Simulation summary

Crystal & Case & Theory & Remark & Result \\
\hline
O vacancy near the interface of SiO$_{2}$ with the polar basal-plane faces of 4H-SiC, model 3 & 0.6 Å into the amorphous SiO2 from interface 2, the C face, (000-1), of 4H-SiC against SiO2, at a site bonded to 1 C + 1 Si & HSE06 & one site in one model & total spin magnetization in charge state +2 0.00 Bohr magnetons; shortest distance between neighboring atoms across the vacancy, C-Si, charge state +2 3.94 Å \\
near-interface Al_Hf in an a-HfO$_{2}$/a-Al$_{2}$O$_{3}$ stack & at a depth of 1.1 Å in amorphous HfO$_{2}$ from interface 2, 6-fold coordinated by O & HSE06 & one site in one model & total spin magnetization in charge state -1 0.00 Bohr magnetons; minimum bond length at the Al atom (Al–O bond), charge state -1 1.842 Å; IAO charge on the aluminum atom (q = -1) 1.22 e \\
a regular Si-Si bond with added OH near the interface of SiO2 on Si(001) (model 2) & 1.9 Å into the Si from interface 1 & HSE06 & one site in one model & total spin magnetization in charge state +1 0.00 Bohr magnetons \\
near-interface In_Al in an a-Al$_{2}$O$_{3}$/a-In$_{3}$GaZn$_{2}$O$_{8}$ stack & at a depth of 4.5 Å in amorphous Al$_{2}$O$_{3}$ from interface 2, 5-fold coordinated by O & HSE06 & one site in one model & total spin magnetization in charge state 0 0.00 Bohr magnetons; minimum bond length at the In atom (In–O bond), charge state 0 2.015 Å; IAO charge on the indium atom (q = 0) 1.33 e \\